DFT results

Formula, System, Method, Remark, Result
amorphous SiO2 with 4.1 F/nm², "etch step (*O)SiF3 + CF3(g) → *OCF3 + SiF3(g) (CF3• breaking the last Si-O back bond, from the O side; once the site has reacted with 2 HF), at a site where one Si atom starts bonded to F at 1.56, F at 1.57, F at 1.57, O at 1.60 Å, 1.45 nm² cell", RPBE//r2SCAN+rVV10, "not checked against measurements; one patch of a glass that a learned potential made; one site of one small amorphous model; the surface is metastable, as it has a lower form", adsorption energy before reaction (negative if bound) 0.23 eV; energy of reaction between the separated reactants and the separated products 1.16 eV
adsorbate-free Ge(001)-(2×1), "reaction PH2C(CH3)3(g) → PHC(CH3)3* + H* (dissociative adsorption) at neighbouring atoms of two dimers in one row (bare Ge and bare Ge), 2.56 nm² cell", rev-vdW-DF2//r2SCAN+rVV10, not checked against measurements, adsorption energy before reaction (negative if bound) -1.24 eV; energy of the product relative to the separated reactants -1.09 eV
otherwise H-terminated Si(110), "reaction Ga(CH3)3(g) → Ga(CH3)2* + CH3* (dissociative adsorption) at two top atoms that face each other across a trough (bare Si and bare Si), 1.25 nm² cell", rev-vdW-DF2//r2SCAN+rVV10, not checked against measurements, adsorption energy before reaction (negative if bound) -0.42 eV; energy of the product relative to the separated reactants -2.80 eV
"hydroxylated α-Al2O3(0001), with 15.3 bridging OH per nm²", "reaction O-AlMeCl* + O → O-AlCl(CH2)* + OH (hydrogen abstraction by a radical; following O-H* + AlMe2Cl → O-AlMeCl* + CH4; the grafted Al is bonded to one O and two OH of the surface), 1.37 nm² cell", RPBE//r2SCAN+rVV10, not checked against measurements; no other adsorption site was searched, reactant adsorption energy (negative if bound) -0.34 eV
(2×1) Si0.5Ge0.5(100) with one fluorine atom chemisorbed on each atom of the surface dimers, "etch step F2(g) → F (on a further Si) + F (on the site's own Si), with the surface's Ge-Si and Si-Ge parted (the first reaction of F2 near the Si-Si back bond of (*Ge)(*Si)SiF2; once the site has reacted with 1 F2), at a site with one Si that starts bonded to F at 1.59, F at 1.59, Si at 2.34 and Ge at 2.38 Å, 1.22 nm² cell", RPBE//r2SCAN+rVV10, not checked against measurements; one random arrangement of the alloy, reactant adsorption energy (negative if bound) 0.18 eV; E(product) − E(separated reactants) -6.09 eV